AM05+SOC gives CoPt3 (space group R-3m) a density of states within about 0.2 eV of the Fermi level of 1.157 states/eV per atom, a largest spin moment on one atom of 1.947 μB and a largest orbital moment on one atom, in size of 0.099 μB. Measurements on CoPt3 (Cu3Au type, Pm-3m) find an ordered moment of 1.64 μB (for Co, atomically ordered). r²SCAN gives rhombohedral VB2 (space group R-3m) a density of states within about 0.2 eV of the Fermi level of 0.489 states/eV per atom, a mean Fermi velocity of 4.302 10⁵ m/s, a shear modulus (Hill average) of 185.7 GPa, a Young's modulus (Hill average) of 445.8 GPa, an elastic constant C11 of 411.7 GPa and an elastic constant C12 of 168.4 GPa. In the lab, VB2 (P6/mmm) shows a Young's modulus of 510 GPa. rev-vdW-DF2 predicts that tetragonal RuNiRh (space group I4mm) has a density of states within about 0.2 eV of the Fermi level of 1.378 states/eV per atom and a mean Fermi velocity of 3.394 10⁵ m/s. r²SCAN gives tetragonal ScPdAg (space group I4mm) (lattice parameters set to ScAuAg values) a density of states within about 0.2 eV of the Fermi level of 0.576 states/eV per atom, a mean Fermi velocity of 4.412 10⁵ m/s, a Drude plasma energy (mean over directions) of 4.457 eV, a Drude plasma energy (in the basal plane) of 4.283 eV, a Drude plasma energy (along c) of 4.785 eV and a resistivity times mean free path, ρλ (mean over directions) of 12.86 10⁻¹⁶ Ω m². r2SCAN+D3(BJ) predicts that tetragonal TiNbIn2 (space group P4/mmm) has a density of states within about 0.2 eV of the Fermi level of 0.490 states/eV per atom and a mean Fermi velocity of 4.778 10⁵ m/s. sX-LDA gives tetragonal Au2CuSi (space group P4/mmm) a density of states within about 0.2 eV of the Fermi level of 0.238 states/eV per atom and a mean Fermi velocity of 11.27 10⁵ m/s. BLYP gives L12 PtCu3 (+3% uniaxial deformation along [110]) a density of states within about 0.2 eV of the Fermi level of 0.415 states/eV per atom, a mean Fermi velocity of 6.293 10⁵ m/s, an energy relative to the unstrained cell of 3.983 meV/atom and a uniaxial stress, positive in tension of 2.722 GPa. LDA gives VSn (space group P6/mmm) a density of states within about 0.2 eV of the Fermi level of 0.842 states/eV per atom.